Calculated properties

According to DFT (r2SCAN), ZnWN2 (space group R3m) has a shear modulus of 125 GPa and a Young's modulus of 326 GPa.